r²SCAN+rVV10 predicts that HfNbSeSTe2 in P3m1 (1 + 1 superlattice) has an elastic tensor component C33 of 40.36 GPa, an elastic tensor component C44 of 13.18 GPa and a ν (Hill average) of 0.217.